Relaxed structures from a DFT study of these cases:
- an O vacancy with 2 N in place of 2 O beside it near the interface of HfO2 on Si(001)
- an O vacancy near the interface of HfO2 on Si(001)

They can include metastable forms and reference structures, such as a clean host or a free molecule. Learned potentials proposed many of the starting structures, and made any amorphous part.

A periodic cell (H4Hf39N2O87Si104, charge -1, net moment 1 μB), relaxed in r2SCAN:
236
Lattice="10.8885 0 0 0 10.8885 0 -0.3885 -0.5417 31.6355" pbc="T T T"
O 1.402 9.425 0.136
O 1.239 4.219 0.266
Si 7.704 8.454 0.386
Si 0.192 10.508 0.383
Si 2.421 3.106 0.548
Si 5.514 10.845 0.49
Si 0.004 5.24 0.634
Si 5.88 5.006 0.715
Si 2.465 8.297 0.676
Si 7.518 3.228 0.76
Si 1.249 1.359 1.678
Si 9.389 9.516 1.722
Si 6.643 1.418 1.941
Si 4.021 4.136 1.917
Si 1.19 6.812 1.937
Si 6.734 6.85 1.878
Si 4.006 9.591 1.857
Si 9.355 4.09 1.953
Si 8.096 0.026 3.163
Si 2.597 0.07 3.169
Si 10.768 2.656 3.168
Si 5.327 8.188 3.222
Si 10.692 8.195 3.217
Si 5.265 2.724 3.319
Si 2.629 5.493 3.252
Si 8.087 5.538 3.305
Si 1.24 4.074 4.54
Si 1.211 9.578 4.533
Si 6.711 9.562 4.548
Si 3.911 1.37 4.641
Si 9.417 1.358 4.584
Si 6.67 4.132 4.602
Si 3.952 6.86 4.615
Si 9.425 6.86 4.67
Si 5.327 0.008 5.937
Si 8.045 2.741 5.93
Si 10.797 5.449 5.946
Si 2.563 8.216 5.933
Si 10.757 0.013 5.955
Si 2.568 2.752 5.973
Si 5.303 5.481 5.971
Si 8.03 8.22 5.972
Si 1.209 1.388 7.317
Si 6.677 1.382 7.311
Si 3.939 4.115 7.339
Si 9.406 4.103 7.293
Si 1.239 6.829 7.327
Si 6.668 6.849 7.316
Si 3.946 9.549 7.297
Si 9.393 9.561 7.343
Si 2.586 0.027 8.649
Si 8.043 5.476 8.642
Si 8.022 0.024 8.708
Si 5.316 2.743 8.684
Si 10.748 2.752 8.675
Si 2.588 5.476 8.718
Si 5.287 8.183 8.673
Si 10.744 8.181 8.692
Si 3.924 1.375 10.028
Si 9.394 1.409 10.046
Si 6.691 4.137 10.02
Si 1.239 9.558 10.025
Si 1.205 4.101 10.067
Si 3.965 6.831 10.08
Si 9.376 6.81 10.051
Si 6.628 9.532 10.055
Si -0.114 0.046 11.381
Si 5.25 0.008 11.405
Si 2.583 2.733 11.412
Si 8.056 2.804 11.391
Si 5.332 5.448 11.431
Si 10.733 5.466 11.437
Si 7.958 8.121 11.409
Si 2.589 8.21 11.409
Si 6.613 1.46 12.645
Si 9.357 9.543 12.626
Si 1.23 1.388 12.809
Si 3.962 4.077 12.774
Si 1.264 6.814 12.753
Si 3.914 9.54 12.839
Si 9.389 4.123 12.855
Si 6.638 6.769 12.891
Si 7.999 0.101 13.877
Si 10.701 8.195 13.98
Si 2.67 5.476 14.137
Si 2.566 0.045 14.225
Si 5.306 2.708 14.158
Si -0.071 2.795 14.2
Si 5.205 8.116 14.226
Si 7.99 5.38 14.32
Si 6.662 9.66 15.231
Si 9.225 1.472 15.289
Si 1.116 9.502 15.432
Si 9.479 6.824 15.454
Si 3.962 1.408 15.61
Si 1.374 4.139 15.583
Si 6.557 3.983 15.709
Si 3.965 6.681 15.728
Si 10.327 -0.125 16.52
Si 8.142 8.425 16.476
Si 2.005 7.683 16.646
Si 0.361 5.923 16.74
Si 5.476 0.022 16.839
Si 3.097 3.179 16.999
O 9.211 9.605 17.19
Si 5.062 4.842 17.471
O 7.123 7.773 17.519
O 6.481 1.083 17.616
Si 6.869 2.694 17.724
O 10.645 0.55 18.001
H 2.138 8.142 18.047
O 4.898 9.863 18.026
H 8.276 2.807 18.152
O -0.018 5.473 18.264
N 2.67 2.393 18.468
O 5.536 6.032 18.587
N 5.791 3.551 18.799
Hf 5.872 8.063 19.045
Hf 9.278 10.313 19.232
Hf 1.099 1.5 19.391
O 7.543 9.337 19.514
O 1.628 10.332 19.543
O 3.745 7.885 19.628
Hf 3.585 10 19.734
O 8.139 0.971 19.849
O 8.528 6.247 19.782
O 10.612 2.895 19.859
Hf 10.055 4.881 19.945
Hf 3.967 3.041 20.113
O 4.599 0.955 20.191
O 10.077 8.745 20.164
Hf 6.773 5.103 20.319
O 8.382 3.801 20.544
O 2.499 4.453 20.482
O 5.306 9.456 20.72
Hf 6.468 0.291 20.831
O 10.456 0.383 20.792
O 6.508 7.232 20.83
O 4.83 4.916 20.988
Hf 3.178 6.462 21.034
O 2.174 1.906 21.088
Hf 8.46 7.859 21.15
Hf 9.152 2.044 21.335
O 0.359 5.242 21.489
O 1.453 7.616 21.534
Hf 0.784 9.585 21.451
O 2.842 10.091 21.68
O 7.18 1.827 22.03
O 7.545 9.817 21.966
Hf 1.605 3.705 22.237
O 4.271 2.724 22.256
O 9.111 6.277 22.334
O 4.266 7.388 22.344
O 6.873 4.979 22.404
O 10.606 2.791 22.583
Hf 3.376 0.849 22.728
O 10.028 8.632 22.666
Hf 5.617 8.713 22.696
O 5.366 0.102 22.825
O 3.006 5.245 22.882
Hf 0.137 6.699 22.969
Hf 5.056 4.439 23.179
O 9.111 0.744 23.319
O 7.45 7.936 23.339
O 0.802 10.407 23.367
O 2.013 2.106 23.606
Hf 8.648 9.705 23.731
Hf 6.812 1.473 24.031
O 0.831 4.968 24.002
Hf 7.798 5.958 23.98
Hf 0.166 1.39 24.069
O 1.609 7.629 24.299
O 6.272 3.307 24.37
O 3.199 -0.332 24.453
O 5.685 5.996 24.46
O 5.035 8.609 24.679
O 9.91 6.629 24.782
Hf 2.625 5.878 24.881
O 6.85 -0.376 24.985
O 3.698 4.13 25.069
O 8.567 4.436 25.143
Hf 1.58 9.498 25.221
O 4.963 1.415 25.335
O 0.25 2.797 25.503
O 8.181 1.637 25.622
O 9.068 9.527 25.634
Hf 10.505 4.724 25.72
O 0.707 0.351 25.802
Hf 4.779 10.32 25.764
O 7.611 6.961 25.868
Hf 5.638 7.229 26.114
O 3.623 6.766 26.427
Hf 4.302 2.914 26.48
O 1.395 5.554 26.463
Hf 9.397 7.669 26.557
Hf 7.704 3.319 26.696
O 3.068 9.38 26.693
O 0.366 8.571 26.757
O 5.826 4.225 26.855
Hf 7.892 -0.137 27
O 6.14 9.14 27.027
Hf 0.376 1.775 27.337
O 9.697 3.333 27.294
O 2.419 2.684 27.358
O 9.884 5.909 27.465
O 6.866 1.68 27.659
O 4.377 0.396 27.798
O 9.717 0.43 27.774
Hf 2.2 6.601 28.034
O 6.02 6.759 28.147
O 8.811 8.816 28.146
O 1.346 0.174 28.503
Hf -0.191 9.702 28.645
Hf 3.037 9.864 28.618
O 7.752 4.288 28.675
O 3.572 5.295 28.692
O 4.673 2.966 28.755
Hf 5.78 4.885 28.85
O 6.964 -0.364 29.007
Hf 9.977 4.547 28.991
O 1.638 8.4 28.957
O 0.421 2.921 29.091
O 1.091 5.321 29.123
Hf 6.438 8.55 29.138
Hf 5.585 1.145 29.157
Hf 2.398 3.607 29.163
O 4.482 8.73 29.357
O 7.541 7.438 30.491
O 10.184 10.198 30.498
O 2.727 2.417 30.724
O 4.692 0.246 30.779
O 5.387 4.868 30.786
H 7.351 2.311 30.932
O 9.748 5.087 30.895
H 2.718 7.059 31.16
O 6.225 9.151 31.627

A periodic cell (H4Hf39N2O87Si104, charge -1, net moment 1 μB), relaxed in r2SCAN:
236
Lattice="10.8885 0 0 0 10.8885 0 -0.3885 -0.5417 31.6355" pbc="T T T"
O 6.638 9.743 -0.001
O 1.41 9.456 0.131
O 1.231 4.233 0.266
Si 7.713 8.493 0.387
Si 0.192 10.531 0.372
Si 5.53 -0.001 0.488
Si 2.422 3.13 0.536
Si -0.002 5.259 0.617
Si 5.884 5.032 0.725
Si 2.472 8.326 0.67
Si 7.525 3.259 0.769
Si 1.248 1.385 1.669
Si 9.395 9.545 1.726
Si 4.013 9.626 1.847
Si 4.019 4.159 1.913
Si 1.187 6.838 1.92
Si 6.737 6.884 1.877
Si 6.649 1.452 1.95
Si 9.356 4.124 1.958
Si 2.598 0.097 3.162
Si 8.099 0.055 3.166
Si 10.769 2.684 3.163
Si 2.624 5.519 3.241
Si 5.327 8.22 3.217
Si 10.696 8.218 3.213
Si 5.263 2.754 3.321
Si 8.086 5.571 3.306
Si 1.239 4.102 4.535
Si 1.213 9.604 4.528
Si 6.711 9.591 4.546
Si 3.908 1.398 4.638
Si 9.419 1.388 4.583
Si 6.668 4.163 4.601
Si 3.948 6.889 4.605
Si 9.426 6.89 4.67
Si 5.324 0.035 5.934
Si 8.043 2.769 5.928
Si 10.795 5.475 5.943
Si 2.561 8.242 5.929
Si 10.757 0.039 5.95
Si 2.565 2.781 5.969
Si 5.296 5.512 5.966
Si 8.028 8.248 5.969
Si 1.206 1.415 7.312
Si 6.673 1.409 7.309
Si 3.935 4.144 7.335
Si 9.403 4.13 7.292
Si 1.236 6.855 7.324
Si 6.662 6.878 7.311
Si 3.944 9.575 7.294
Si 9.389 9.589 7.339
Si 2.582 0.054 8.642
Si 8.034 5.502 8.634
Si 8.017 0.049 8.707
Si 5.312 2.772 8.678
Si 10.745 2.776 8.672
Si 2.581 5.502 8.718
Si 5.282 8.212 8.673
Si 10.737 8.206 8.686
Si 3.919 1.404 10.021
Si 9.388 1.434 10.043
Si 6.686 4.163 10.015
Si 9.364 6.837 10.043
Si 1.232 9.585 10.015
Si 1.198 4.125 10.069
Si 3.961 6.856 10.076
Si 6.622 9.56 10.058
Si 5.246 0.048 11.403
Si -0.119 0.069 11.376
Si 2.581 2.757 11.412
Si 8.05 2.829 11.387
Si 5.326 5.47 11.427
Si 10.707 5.483 11.428
Si 7.949 8.142 11.409
Si 2.58 8.238 11.397
Si 9.352 9.565 12.622
Si 6.605 1.503 12.653
Si 1.236 6.842 12.722
Si 1.226 1.409 12.805
Si 3.973 4.089 12.776
Si 3.897 9.583 12.822
Si 9.364 4.149 12.863
Si 6.641 6.773 12.892
Si 7.984 0.124 13.864
Si 10.684 8.205 13.975
Si 2.621 5.479 14.083
Si 2.561 0.077 14.233
Si 5.318 2.741 14.194
Si -0.069 2.831 14.188
Si 5.223 8.177 14.176
Si 7.957 5.371 14.355
Si 6.663 9.691 15.231
Si 9.277 1.444 15.257
Si 9.468 6.824 15.446
Si 1.097 9.524 15.416
Si 3.967 1.428 15.624
Si 1.374 4.158 15.579
Si 3.854 6.816 15.596
Si 6.506 4.016 15.817
Si 10.322 -0.146 16.542
Si 8.117 8.412 16.458
Si 0.345 5.926 16.744
Si 1.949 7.725 16.654
Si 5.476 0.027 16.853
Si 3.114 3.215 17
Si 4.853 5.212 17.071
O 9.192 9.59 17.182
O 7.036 7.7 17.402
O 6.488 1.087 17.604
Si 6.856 2.683 17.912
O 10.652 0.508 18.017
H 2.187 8.16 18.046
O 4.919 9.839 18.013
H 8.324 2.762 18.112
O -0.004 5.448 18.259
N 2.715 2.442 18.477
O 5.438 5.931 18.47
Hf 5.908 7.96 19.037
N 5.971 3.282 19.237
Hf 9.3 10.239 19.253
Hf 1.162 1.475 19.393
O 7.684 9.065 19.452
O 1.679 10.313 19.522
O 3.793 7.83 19.627
Hf 3.625 9.932 19.734
O -0.241 2.834 19.844
O 8.519 6.135 19.762
O 8.125 0.858 19.901
Hf 10.083 4.815 19.949
O 4.533 0.896 20.238
Hf 4.046 3.019 20.155
O 10.151 8.682 20.159
Hf 6.808 4.951 20.396
O 2.542 4.43 20.516
O 8.472 3.735 20.642
O 5.401 9.44 20.668
O 10.498 0.326 20.781
O 6.509 7.131 20.818
Hf 6.415 0.376 20.91
O 2.186 1.874 21.112
O 4.856 4.921 21.072
Hf 3.222 6.418 21.051
Hf 8.464 7.803 21.089
Hf 9.203 1.962 21.365
Hf 0.824 9.537 21.443
O 0.377 5.195 21.488
O 1.479 7.563 21.537
O 2.878 10.024 21.675
O 7.574 9.807 21.907
O 7.221 1.825 22.122
Hf 1.629 3.676 22.247
O 4.34 2.663 22.308
O 9.119 6.231 22.318
O 4.266 7.401 22.358
O 6.907 4.827 22.484
O -0.242 2.748 22.583
O 10.053 8.593 22.648
Hf 3.379 0.801 22.734
Hf 5.639 8.696 22.673
O 5.382 0.054 22.82
O 3.038 5.215 22.911
Hf 0.144 6.662 22.954
Hf 5.054 4.396 23.248
O 9.185 0.692 23.289
O 7.466 7.916 23.299
O 0.833 10.372 23.357
O 2.046 2.071 23.622
Hf 8.677 9.672 23.673
O 0.841 4.941 23.999
Hf 7.818 5.947 23.962
Hf 0.198 1.355 24.076
Hf 6.788 1.463 24.089
O 1.608 7.592 24.3
O 5.701 5.982 24.447
O 3.203 10.448 24.418
O 6.247 3.275 24.599
O 5.087 8.58 24.68
O 9.918 6.614 24.772
Hf 2.628 5.855 24.891
O 6.85 -0.375 24.989
O 3.71 4.11 25.081
O 8.584 4.421 25.115
O 4.867 1.347 25.233
Hf 1.58 9.458 25.209
O 0.271 2.78 25.499
O 8.235 1.626 25.597
O 9.062 9.506 25.597
Hf 10.512 4.702 25.713
O 0.733 0.323 25.802
Hf 4.766 10.279 25.755
O 7.619 6.936 25.857
Hf 5.651 7.198 26.121
O 3.629 6.75 26.428
Hf 4.389 2.884 26.459
O 1.394 5.536 26.466
Hf 9.397 7.656 26.545
Hf 7.676 3.341 26.646
O 3.066 9.346 26.693
O 0.362 8.552 26.768
Hf 7.895 -0.131 26.938
O 5.81 4.318 26.875
O 6.154 9.136 27.02
Hf 0.393 1.767 27.324
O 2.47 2.681 27.334
O 9.684 3.315 27.273
O 6.694 1.695 27.467
O 9.877 5.893 27.453
O 9.718 0.428 27.748
O 4.341 0.401 27.781
Hf 2.194 6.597 28.034
O 8.799 8.813 28.129
O 6.044 6.792 28.172
O 1.342 0.166 28.501
Hf -0.203 9.704 28.631
Hf 3.028 9.854 28.609
O 7.746 4.256 28.657
O 3.577 5.324 28.721
O 4.687 2.988 28.76
Hf 5.791 4.913 28.86
O 6.996 -0.292 28.955
Hf 9.979 4.526 28.969
O 1.644 8.39 28.963
Hf 5.565 1.153 29.116
O 0.441 2.915 29.059
Hf 2.427 3.609 29.129
O 1.089 5.311 29.111
Hf 6.478 8.594 29.119
O 4.525 8.799 29.365
O 7.562 7.484 30.494
O 10.175 10.202 30.488
O 2.725 2.437 30.713
O 4.723 0.3 30.782
O 5.395 4.892 30.799
H 7.372 2.344 30.946
O 9.74 5.079 30.873
H 2.727 7.088 31.158

A periodic cell (H4Hf39N2O87Si104, charge -1, net moment 1 μB), relaxed in r2SCAN:
236
Lattice="10.8885 0 0 0 10.8885 0 -0.3885 -0.5417 31.6355" pbc="T T T"
O 1.423 9.46 0.133
O 1.244 4.231 0.264
Si 7.723 8.492 0.382
Si 0.199 10.526 0.38
Si 5.553 0.009 0.497
Si 2.428 3.119 0.53
Si 0.008 5.252 0.621
Si 5.897 5.021 0.734
Si 2.487 8.328 0.663
Si 7.547 3.254 0.773
Si 1.26 1.379 1.672
Si 9.409 9.534 1.729
Si 4.032 9.623 1.84
Si 4.032 4.143 1.908
Si 1.205 6.833 1.913
Si 6.753 6.879 1.873
Si 6.676 1.449 1.96
Si 9.374 4.116 1.967
Si 8.121 0.046 3.168
Si 2.616 0.09 3.157
Si 10.787 2.676 3.166
Si 2.641 5.51 3.232
Si 5.344 8.215 3.21
Si 10.714 8.209 3.21
Si 5.28 2.746 3.321
Si 8.104 5.569 3.305
Si 1.26 4.094 4.531
Si 1.233 9.595 4.521
Si 6.73 9.581 4.541
Si 3.928 1.387 4.635
Si 9.44 1.377 4.583
Si 6.686 4.158 4.595
Si 3.966 6.88 4.593
Si 9.447 6.88 4.668
Si 5.346 0.024 5.926
Si 10.78 0.028 5.945
Si 8.061 2.761 5.92
Si -0.073 5.464 5.937
Si 2.583 8.231 5.919
Si 2.586 2.771 5.963
Si 5.315 5.506 5.955
Si 8.049 8.24 5.963
Si 1.23 1.403 7.306
Si 6.695 1.398 7.299
Si 3.958 4.136 7.323
Si 9.425 4.116 7.282
Si 1.26 6.843 7.313
Si 6.682 6.868 7.3
Si 3.967 9.562 7.282
Si 9.412 9.578 7.331
Si 2.607 0.039 8.63
Si 8.053 5.487 8.617
Si 8.046 0.044 8.694
Si 5.332 2.761 8.663
Si 10.766 2.762 8.664
Si 2.604 5.489 8.706
Si 5.308 8.204 8.662
Si 10.763 8.193 8.673
Si 3.938 1.397 10.004
Si 9.419 1.417 10.041
Si 6.716 4.139 9.998
Si 9.388 6.817 10.017
Si 1.259 9.57 10.003
Si 6.651 9.56 10.04
Si 1.222 4.108 10.057
Si 3.987 6.843 10.059
Si -0.08 0.054 11.372
Si 5.278 0.056 11.38
Si 2.594 2.73 11.406
Si 8.078 2.812 11.382
Si 5.35 5.447 11.395
Si 10.726 5.463 11.408
Si 7.989 8.138 11.372
Si 2.605 8.22 11.382
Si 9.388 9.546 12.604
Si 6.63 1.499 12.658
Si 3.989 4.072 12.744
Si 1.248 6.824 12.7
Si 1.248 1.393 12.828
Si 6.676 6.768 12.824
Si 3.918 9.595 12.778
Si 9.402 4.124 12.858
Si 8.014 0.084 13.836
Si 2.629 5.442 14.05
Si -0.166 8.193 13.97
Si 5.258 8.169 14.082
Si 2.612 0.061 14.244
Si -0.045 2.807 14.224
Si 5.329 2.754 14.186
Si 7.999 5.404 14.293
Si 6.699 9.62 15.178
Si 9.295 1.374 15.29
Si 3.865 6.843 15.442
Si 9.516 6.804 15.439
Si 1.168 9.474 15.422
Si 4.024 1.411 15.644
Si 1.45 4.124 15.609
Si 6.576 4.062 15.747
Si 10.382 -0.226 16.547
Si 8.146 8.375 16.454
Si 2.022 7.661 16.649
Si 0.384 5.887 16.745
Si 5.581 0.002 16.799
Si 7.738 2.289 16.805
Si 3.171 3.145 17.082
O 9.222 9.542 17.185
O 6.754 1.048 17.333
O 7.052 7.723 17.414
Si 5.289 4.474 17.828
O 10.65 0.48 18.015
H 8.48 2.813 17.979
H 2.296 8.129 18.022
O 5.023 9.917 18.046
O -0.025 5.435 18.253
N 2.667 2.359 18.515
O 5.57 5.951 18.581
Hf 5.926 7.968 19.059
N 5.722 3.503 19.169
Hf 9.285 10.236 19.257
Hf 1.115 1.447 19.433
O 7.675 9.068 19.481
O 1.666 10.285 19.541
O 3.8 7.847 19.632
Hf 3.631 9.964 19.741
O 8.495 6.164 19.798
O 8.097 0.857 19.892
O 10.604 2.832 19.855
Hf 10.035 4.818 19.939
Hf 3.972 3.012 20.21
O 10.142 8.688 20.17
O 4.551 0.916 20.254
Hf 6.757 4.996 20.447
O 2.503 4.438 20.538
O 8.401 3.731 20.591
O 5.382 9.441 20.69
O 10.464 0.324 20.79
Hf 6.411 0.353 20.925
O 6.495 7.17 20.904
Hf 3.211 6.441 21.08
Hf 8.462 7.82 21.128
O 2.141 1.865 21.154
O 4.815 4.986 21.191
Hf 9.161 1.976 21.354
O 0.313 5.196 21.491
Hf 0.817 9.534 21.453
O 1.449 7.563 21.558
O 2.869 10.051 21.678
O 7.568 9.801 21.927
O 7.181 1.836 22.119
O 4.321 2.663 22.342
Hf 1.572 3.688 22.268
O 9.079 6.237 22.355
O 4.195 7.453 22.399
O 6.889 4.798 22.533
O 10.596 2.754 22.591
O 10.03 8.593 22.662
Hf 5.624 8.69 22.692
O 5.367 0.044 22.837
Hf 3.356 0.808 22.779
O 2.982 5.226 22.938
Hf 0.109 6.661 22.973
O 9.14 0.705 23.3
Hf 5.011 4.407 23.288
O 7.451 7.937 23.361
O 0.797 10.377 23.366
O 2.005 2.084 23.644
Hf 8.663 9.679 23.696
O 0.793 4.94 24.013
Hf 7.783 5.956 23.989
Hf 0.157 1.361 24.085
Hf 6.758 1.468 24.096
O 1.566 7.592 24.322
O 3.163 10.429 24.428
O 5.665 6.002 24.457
O 6.215 3.267 24.669
O 5.067 8.586 24.705
O 9.885 6.624 24.799
Hf 2.59 5.858 24.914
O 6.819 -0.357 25.005
O 3.686 4.119 25.099
O 8.554 4.426 25.127
O 4.8 1.343 25.194
Hf 1.54 9.457 25.224
O 0.234 2.784 25.509
O 8.216 1.63 25.614
O 9.024 9.508 25.623
Hf 10.476 4.704 25.733
O 0.691 0.324 25.809
Hf 4.733 10.285 25.763
O 7.582 6.918 25.901
Hf 5.617 7.206 26.148
O 3.596 6.75 26.448
Hf 4.392 2.881 26.464
O 1.359 5.533 26.483
Hf 7.635 3.357 26.649
Hf 9.356 7.655 26.572
O 3.034 9.341 26.699
O 0.322 8.558 26.792
Hf 7.861 -0.11 26.935
O 5.775 4.361 26.888
O 6.128 9.151 27.035
Hf 0.365 1.772 27.33
O 2.45 2.688 27.335
O 9.649 3.318 27.285
O 6.59 1.719 27.415
O 9.847 5.895 27.476
O 4.291 0.414 27.782
O 9.686 0.437 27.761
Hf 2.159 6.593 28.053
O 6.003 6.82 28.207
O 8.761 8.817 28.155
O 1.312 0.168 28.504
Hf -0.24 9.714 28.636
Hf 2.993 9.852 28.61
O 7.711 4.254 28.665
O 4.658 3.004 28.765
O 3.546 5.336 28.751
O 6.978 -0.248 28.945
Hf 5.761 4.932 28.872
Hf 9.951 4.52 28.983
O 1.623 8.386 28.977
Hf 5.52 1.165 29.114
O 0.416 2.912 29.066
Hf 2.405 3.607 29.13
O 1.057 5.306 29.124
Hf 6.473 8.622 29.131
O 4.519 8.859 29.388
O 7.563 7.486 30.489
O 10.165 10.201 30.503
O 2.715 2.416 30.701
O 4.744 0.339 30.814
O 5.387 4.886 30.813
O 9.725 5.067 30.89
H 7.404 2.342 30.955
H 2.738 7.092 31.147
O 6.269 9.212 31.628

A periodic cell (H4Hf39N2O87Si104), relaxed in r2SCAN:
236
Lattice="10.8885 0 0 0 10.8885 0 -0.3885 -0.5417 31.6355" pbc="T T T"
O 1.357 9.35 0.148
O 1.235 4.167 0.253
Si 7.665 8.374 0.366
Si 0.179 10.468 0.406
Si 5.397 10.718 0.418
Si 2.422 3.06 0.54
Si 0.003 5.183 0.646
Si 7.479 3.17 0.721
Si 5.856 4.962 0.712
Si 2.421 8.217 0.67
Si 1.257 1.304 1.676
Si 9.352 9.458 1.692
Si 6.577 1.327 1.836
Si 9.339 4.01 1.918
Si 4.007 4.086 1.916
Si 6.728 6.784 1.881
Si 3.964 9.495 1.859
Si 1.172 6.741 1.954
Si 8.047 -0.032 3.107
Si 10.758 2.592 3.146
Si 2.588 0.006 3.163
Si 5.316 8.116 3.214
Si 10.663 8.138 3.196
Si 5.257 2.643 3.273
Si 2.619 5.431 3.255
Si 8.089 5.46 3.283
Si 9.392 1.287 4.535
Si 1.231 4.005 4.525
Si 1.197 9.51 4.508
Si 6.701 9.501 4.523
Si 3.915 1.302 4.62
Si 6.673 4.043 4.56
Si 3.95 6.789 4.607
Si 9.422 6.788 4.649
Si 5.329 -0.056 5.917
Si 10.739 -0.05 5.911
Si 2.569 2.684 5.946
Si 8.05 2.671 5.903
Si 5.313 5.395 5.929
Si 10.8 5.386 5.926
Si 2.56 8.153 5.907
Si 8.027 8.153 5.94
Si 1.205 1.314 7.274
Si 6.687 1.312 7.287
Si 3.954 4.042 7.303
Si 9.419 4.03 7.267
Si 1.25 6.763 7.302
Si 6.675 6.761 7.272
Si 3.95 9.479 7.269
Si 9.396 9.493 7.305
Si 2.582 -0.043 8.607
Si 10.773 2.686 8.646
Si 8.059 5.406 8.608
Si 5.297 8.094 8.623
Si 8.035 -0.049 8.677
Si 5.327 2.674 8.654
Si 2.619 5.414 8.678
Si 10.758 8.125 8.653
Si 3.93 1.295 9.979
Si 9.412 1.342 10.006
Si 1.263 4.03 10.024
Si 6.703 4.073 9.985
Si 9.404 6.747 10.002
Si 6.65 9.424 9.996
Si 1.249 9.494 9.999
Si 3.977 6.773 10.056
Si 5.245 -0.119 11.311
Si 8.072 2.735 11.345
Si -0.097 -0.013 11.35
Si 2.634 2.664 11.391
Si -0.085 5.422 11.357
Si 5.359 5.399 11.397
Si 7.995 8.044 11.375
Si 2.603 8.154 11.393
Si 6.625 1.301 12.51
Si 9.398 9.459 12.598
Si 9.467 4.088 12.736
Si 1.298 6.748 12.743
Si 1.26 1.327 12.771
Si 4.045 3.998 12.751
Si 3.931 9.48 12.827
Si 6.681 6.696 12.865
Si 8.001 -0.004 13.808
Si -0.156 8.143 13.981
Si 5.418 2.563 14.06
Si -0.054 2.749 14.116
Si 2.704 5.372 14.098
Si 2.591 0.022 14.215
Si 8.105 5.312 14.235
Si 5.271 8.081 14.2
Si 9.074 1.577 15.15
Si 6.638 9.678 15.267
Si 7.238 3.356 15.362
Si 1.091 9.524 15.427
Si 1.316 4.126 15.545
Si 9.448 6.833 15.465
Si 3.964 1.465 15.579
Si 4.022 6.609 15.636
Si 10.213 -0.039 16.505
Si 8.085 8.424 16.536
Si 2.035 7.645 16.618
Si 0.346 5.933 16.712
Si 5.44 0.122 16.848
Si 3.001 3.209 17.004
O 9.164 9.643 17.194
O 6.412 1.229 17.615
Si 6.836 2.842 17.636
Si 4.797 5.008 17.622
O 7.095 7.761 17.612
O 10.558 0.641 17.972
H 2.227 8.032 18.032
O 4.842 9.982 18.028
H 8.21 2.925 18.169
O 0.011 5.504 18.25
N 2.608 2.422 18.469
N 5.782 3.838 18.587
O 5.136 6.256 18.639
Hf 5.782 8.217 19.079
Hf 9.22 10.404 19.241
Hf 1.024 1.563 19.394
O 7.417 9.576 19.447
O 1.565 10.41 19.547
O 3.647 8.113 19.694
O 8.148 1.115 19.823
O 10.562 2.973 19.846
O 8.591 6.34 19.829
Hf 3.543 10.179 19.766
Hf 10.083 4.969 19.953
O 4.622 1.123 20.128
Hf 3.861 3.144 20.146
O 9.998 8.847 20.212
Hf 6.792 5.231 20.349
O 8.368 3.917 20.546
O 2.469 4.595 20.502
O 6.531 7.299 20.716
Hf 6.463 0.395 20.773
O 10.417 0.475 20.816
O 5.272 9.586 20.765
O 4.85 4.937 20.98
O 2.115 2.015 21.078
Hf 3.213 6.637 21.091
Hf 8.438 7.924 21.225
Hf 9.133 2.156 21.337
O 0.333 5.333 21.538
Hf 0.738 9.68 21.481
O 1.457 7.721 21.585
O 2.795 10.226 21.689
O 7.542 9.916 21.947
O 7.183 1.918 22.008
O 4.09 2.884 22.261
Hf 1.614 3.826 22.289
O 4.39 7.526 22.339
O 6.866 5.117 22.407
O 9.109 6.374 22.4
O 10.599 2.875 22.591
O 5.279 0.352 22.729
O 10.024 8.726 22.731
Hf 3.291 0.96 22.766
Hf 5.614 8.99 22.839
O 3.002 5.415 22.91
Hf 0.14 6.798 23.015
Hf 5.038 4.548 23.167
O 7.395 7.995 23.297
O 0.825 -0.355 23.38
O 9.052 0.854 23.425
O 1.976 2.234 23.659
Hf 8.572 9.796 23.796
Hf 6.777 1.498 23.991
Hf 7.805 6.03 24.03
Hf 0.137 1.485 24.09
O 0.836 5.056 24.051
O 6.168 3.319 24.254
O 1.607 7.729 24.351
O 3.229 -0.21 24.493
O 5.706 6.02 24.526
O 6.683 10.367 24.557
O 9.905 6.69 24.832
O 4.885 8.616 24.758
Hf 2.616 5.978 24.936
O 3.679 4.218 25.089
O 8.535 4.457 25.203
Hf 1.607 9.601 25.268
O 5.057 1.441 25.49
O 0.216 2.871 25.536
O 8.921 9.643 25.727
O 0.694 0.434 25.826
O 7.941 1.527 25.768
Hf 10.495 4.813 25.765
O 7.623 7.078 25.857
Hf 4.77 10.353 25.863
Hf 5.641 7.286 26.123
Hf 4.29 2.987 26.479
O 1.395 5.65 26.527
O 3.631 6.833 26.487
Hf 9.391 7.772 26.597
Hf 7.746 3.299 26.8
O 0.339 8.697 26.754
O 3.054 9.513 26.771
O 5.883 4.176 26.876
O 6.186 9.222 27.039
Hf 7.971 -0.097 27.299
O 9.727 3.387 27.345
Hf 0.423 1.842 27.374
O 2.429 2.727 27.384
O 9.874 5.995 27.503
O 4.47 0.398 27.891
O 9.779 0.504 27.887
O 7.075 1.736 28.026
Hf 2.279 6.67 28.107
O 6.074 6.749 28.114
O 8.858 8.902 28.223
O 1.405 0.234 28.555
O 7.789 4.354 28.719
O 3.62 5.303 28.695
Hf -0.092 9.736 28.7
O 4.691 2.976 28.77
Hf 3.11 9.944 28.765
Hf 5.816 4.896 28.869
Hf 10.012 4.625 29.023
O 1.642 8.479 28.993
O 0.457 2.988 29.122
O 6.913 -0.414 29.166
Hf 2.425 3.647 29.2
O 1.137 5.386 29.173
Hf 6.378 8.502 29.182
Hf 5.609 1.195 29.277
O 4.399 8.513 29.26
O 7.508 7.355 30.471
O 10.205 10.23 30.53
O 4.466 0.01 30.657
O 2.768 2.406 30.728
O 5.371 4.863 30.791
H 7.29 2.289 30.875
O 9.758 5.107 30.927
H 2.675 6.998 31.143
O 6.124 9.025 31.557
